Simulation summary

| Crystal | Space group | System | Method | Remark | Result |
|---|---|---|---|---|---|
| amorphous In-Ga-Zn-O (In:Ga:Zn = 2:3:1) | - | O atom (neighbours Ga at 1.86 Å (which has 4 O), Zn at 1.88 Å (4 O), In at 2.10 Å (6 O)), defect-free, quenched sample 8, 1 eV broadening, energy scale calibrated to ZnO's measured peak | LAK with a full core hole on r2SCAN geometries | such values missed their lab check; a learned potential made the glass | leading-edge position of the O K-edge XAS at σ_abs = 0.25 Mb 532.07 eV; E_centroid (O K-edge XAS, 528–548 eV) 538.38 eV; O K-edge NEXAFS peak position (1st of 2) 533.9 eV; O K-edge photoabsorption peak location (no. 2 of 2) 538.7 eV |
| aqueous cleavage of the Si-O bond of Si(OH)2-O in the ring Si(OH)2O(SiH2O)4 (a cluster model of SiO2) by HO2⁻ (keeping its O-O bond) | - | 3 further explicit waters, etchant at 1 mol/L, associative path | LC-ωPBE-D3(BJ)/SMD//B3LYP-D4 | this method missed its lab check | Gibbs energy of activation at 25 °C taken as the largest increase from the reactants or any preceding minimum 59.1 kJ/mol; log10 of the pseudo-first-order Eyring rate constant per bond in s⁻¹ at 25 °C and 1 mol/L etchant 2.4 |
| SiO2 on (111)-oriented Si | - | O atom (bonded to 2 Si at 1.59 to 1.78 Å with an angle of 120°; 2.3 Å from the defect's centre; 5.8 Å into the amorphous SiO2 from the other interface) at interstitial H (charge -1; 6.0 Å into the amorphous SiO2 from the interface) in a stack | PBEsol ΔSCF on HSE06 geometries | atoms' shifts narrowly missed their lab check; one small model of the interface | O 1s binding energy shift relative to the average inside the defect-free amorphous SiO2 -2.41 eV; initial-state O 1s CLS vs. the mean line of the defect-free a-SiO2 interior -1.97 eV; core-hole relaxation contribution to the O 1s chemical shift vs. the defect-free a-SiO2 interior average -0.44 eV |
| amorphous ZrO2 on amorphous Al2O3 | - | Zr atom (bonded to 5 O at 2.01 to 2.12 Å; 3.6 Å from the defect's centre; 0.8 Å into the amorphous ZrO2 from the interface) at an O vacancy (charge +2; 4.1 Å into the amorphous ZrO2 from the interface) in a stack | PBEsol ΔSCF on HSE06 geometries | atoms' shifts narrowly missed their lab check; one small model of the interface; includes a wider rearrangement of the stack | E_B(Zr 3d, with defect) − E_B(Zr 3d, same atom without defect) 0.59 eV; initial-state term of ΔE_B(Zr 3d) relative to the same atom in the defect-free model 0.67 eV; screening part of the defect-induced Zr 3d core-level shift (same atom, with vs. without the defect) -0.08 eV |
| the reaction Ni(Me-amd)2(g) + 3 Al(CH3)3(g) → NiAl(s) + 2 Al(Me-amd)(CH3)2(g) + 5 CH3(g) | - | Me-amd: N,N'-dimethylacetamidinate | optB88-vdW//rev-vdW-DF2 | this method missed its lab check, putting depositions too far uphill | reaction energy without zero-point or thermal corrections 3.66 eV; reaction Gibbs energy at 200 °C with all gaseous species at partial pressures of 1 bar 1.49 eV; reaction Gibbs energy at 300 °C with all gaseous species at partial pressures of 1 bar 1.11 eV; reaction Gibbs energy at 400 °C with all gaseous species at partial pressures of 1 bar 0.74 eV |
| luzonite Ga3AlAs4 | P-43m, #215 | Mo substitutional on Ga, an ordered alloy, with the pure elements as reservoirs | rev-vdW-DF2 with HSE06 band edges | not checked against measurements | defect formation enthalpy with the Fermi energy at midgap 2.95 eV; lowest-formation-energy charge state at midgap 0.00 e |
| bond-breaking step CH3CH2I* → CH3CHI* + H* on iodine-precovered iridium (111), 4.8 I nm⁻² | - | 1.03 nm² cell | optB88-vdW//rev-vdW-DF2 | not checked against measurements; an adsorbed state may be short-lived | reaction energy with each species adsorbed separately 0.19 eV |
| aluminum nitride | P6_3mc, #186 | cleavage fracture on a (10-10) plane decorated with Fe_Al substitutional defects, wurtzite structure, 1.62 Fe per nm² or 1 per 4 primitive cells of the plane, neutral cell, cut between atomic planes 1.79 Å apart, with Al and N outermost on both sides | DFT (r2SCAN) | - | energy per unit area to pull the two half-crystals rigidly apart by 0.25 Å 0.562 J/m^2; energy per unit area to pull the two half-crystals rigidly apart by 0.45 Å 1.384 J/m^2; energy per unit area to pull the two half-crystals rigidly apart by 0.65 Å 2.230 J/m^2; energy per unit area to pull the two half-crystals rigidly apart by 0.9 Å 3.165 J/m^2; energy per unit area to pull the two half-crystals rigidly apart by 1.4 Å 4.461 J/m^2; energy per unit area to pull the two half-crystals rigidly apart by 2.2 Å 5.360 J/m^2 |
| gaseous SbMe2(OSiMe3) | - | name: dimethyl(trimethylsiloxo)antimony | ωB97M-V without VV10//ωB97X-D3(BJ) | not checked against measurements | mean static electronic polarizability volume α′ 19.9 Å^3 |
| aqueous H2O2/F⁻ oxidation of the Si-Ge bond in a SiH2(OH)-GeH3 cluster representing SiGe | - | 3 further explicit waters, etchant at 1 mol/L, its parts already together, multistep oxidation | ωB97M-V/SMD//B3LYP-D4 | this method missed its lab check; ωB97M-V's barriers for Ge and SiGe are far above those from measured etch rates | Gibbs energy of activation at 25 °C taken as the largest increase from the reactants or any preceding minimum 68.2 kJ/mol; per-bond log10 TST rate (rate in s⁻¹) for 1 M preassociated etchant at T = 25 °C 0.9 |
| 6-coordinate surface site on α-AlF3(01-12) | - | reaction Al* + 3 F* + HCOOH(g) → Al vacancy + AlF2(HCOO)(g) + HF(g) at a top Al atom (originally bonded to 6 F), 1.92 nm² cell | ωB97M-V//r2SCAN+rVV10 | r2SCAN+rVV10 missed its lab check on which materials etch | overall reaction energy per atom removed 5.19 eV |
| molybdenum monocarbide | P-6m2, #187 | W diffusion via vacancies, on Mo's site, paired with a vacancy of Mo | PBEsol on r2SCAN geometries | not checked against measurements; activation energies built on it missed their lab check | migration barrier within the (001) plane 3.52 eV; upper limit on the migration energy for diffusion in all three dimensions 3.56 eV; highest saddle-point energy for solute jumps, relative to the most stable solute–vacancy pair 3.52 eV |
| (001)-oriented polar orthorhombic Hf0.5Zr0.5O2 (space group Pca2_1) between short-circuited (0001)-oriented zirconium electrodes | - | 8 cation planes thick, ordered alloy, hcp Zr strained to fit the film, abrupt single-domain model, polarization counted from cubic fluorite, polarized from bottom to top, with one O moved from the film's outermost layer into the electrode at the bottom interface, one per 79 Å², neutral cell, planes counted from the interface that the polarization points away from | r2SCAN+rVV10 | not checked against measurements; the electrode is strained by up to 6.6%; an electrode reconstructed | Fermi-level density of states of cation layer 7 0.021 per eV per cation; Fermi-level density of states of cation layer 8 0.26 per eV per cation |
| amorphous In-Ga-Zn-O (In:Ga:Zn = 5:1:3) | - | O atom (bonded to 1 In, 1 Ga and 2 Zn; 2.53 Å from the defect) at an O vacancy with one H 2.4 Å away (charge -1; as H on metal; the missing O was bonded to 2 In, 1 Ga and 1 Zn; the metals nearest to the vacant site are In at 1.5 Å, In at 1.8 Å, Zn at 2.6 Å, Ga at 2.9 Å and Zn at 3.7 Å) | DFT (r2SCAN) | such values missed their lab check; a learned potential made the glass; it may ionize in a larger cell; metals trap two of the electrons, and in HSE06 such forms are almost never as stable as charge +1 | ¹⁷O QCC (C_Q) 3.77 MHz; quadrupolar asymmetry 0.60 |
| amorphous In-Ga-Zn-O (In:Ga:Zn = 3:1:1) | - | Zn atom (bonded to 4 O at 1.91 to 2.06 Å), defect-free, quenched sample 7 | LAK on r2SCAN geometries | such values missed their lab check; a learned potential made the glass | nuclear quadrupole coupling constant C_Q of ⁶⁷Zn -19.7 MHz |
| hydroxylated monoclinic HfO2(001), with 7.6 bridging OH per nm², then modified (added HF: 0.9 per nm²) | - | recoil ejection of F from the surface, kick along the outward normal to the F atom, which has 1 F-Hf bond to the surface and lies 0.08 Å below the highest atom, 1.06 nm² cell at 0 K | DFT (r2SCAN) | not checked against measurements | frozen-geometry removal energy E_rem of neutral F 7.17 eV |